First-principles data

Formula	Space group	Case	Functional	Remark	Bulk modulus K [GPa]	observed
K<sub>2</sub>O<sub>6</sub>RuTa	Fm-3m, no. 225	-	GGA-PBEsol	not the ground state; doubtful	195	-
Ti2Fe2Rh2GaAl	P-4m2	-	PET-OMat-S+D3(BJ) (machine-learned potential)	-	206	-
Bi<sub>2</sub>O<sub>6</sub>Ra	P-31m, no. 162	-	HSE	-	77	-
Co<sub>2</sub>Fe<sub>5</sub>Ni	P4<sub>2</sub>/mmc, no. 131	-	MEAM (force field)	-	198	-
Fe<sub>2</sub>Sb<sub>3</sub>	R-3c, no. 167	-	rVV10	doubtful	92	-
Ag4Al	R-3m	-	r²SCAN	-	104	-
IrSi<sub>2</sub>V<sub>5</sub>	P-4m2, no. 115	-	GGA-PBEsol	-	235	-
Rb2SCl4Br2	I4/mmm	-	GGA-PBEsol	-	14	-
GeMnVW	F-43m, no. 216	-	MACE-MPA-0 (machine-learned potential)	not the ground state	150	-
Ag<sub>5</sub>CuSn<sub>2</sub>	Pm, no. 6	-	PET-OMat-S (machine-learned potential)	-	75	-
Al<sub>3</sub>Mn<sub>4</sub>Ta	P4/mmm, no. 123	-	PET-OMat-S (machine-learned potential)	doubtful: the cell is unstable against strain in DFT	152	-
P<sub>2</sub>Si	Pa-3, no. 205	on the lattice of GeP2	r²SCAN	-	63	unstrained P2Si (phase not stated): bulk modulus 128.4 GPa (298 K)
Co<sub>3</sub>Ta	I4/mmm, no. 139	-	GGA-PBEsol	-	271	-
AlCuPt	Imma, no. 74	-	MACE-MPA-0 (machine-learned potential)	-	170	-
CuInPdZr	F-43m, no. 216	-	r²SCAN	-	141	-
Cr<sub>3</sub>Ge<sub>2</sub>V<sub>3</sub>	Pmm2, no. 25	-	PET-OMat-S (machine-learned potential)	-	199	-
Co<sub>2</sub>Ga<sub>3</sub>	P-3m1, no. 164	-	SevenNet-0 (machine-learned potential)	-	125	-
CaGeLaSn	Amm2, no. 38	-	GGA-PBEsol	-	56	-
GeHfSiW	P2<sub>1</sub>/m, no. 11	-	PET-OMat-S (machine-learned potential)	doubtful: it relaxed to a cell whose proportions differ from the given one's by over 8%	154	-
SrCu	Pm-3m	-	r²SCAN	-	32	-
V3IrRh	Cmcm	-	PET-OMat-S (machine-learned potential)	-	202	-
Zr2SiGeO8	I-4m2	-	SevenNet-l3i5+D3(BJ) (machine-learned potential)	-	207	-
LaHgPb	P63mc	-	PET-MAD-S 1.6 (machine-learned potential)	doubtful: it relaxed to a cell whose proportions differ from the given one's by over 8%	51	-
Ir<sub>2</sub>ScTi	P4/mmm, no. 123	-	PET-OMat-S (machine-learned potential)	-	178	-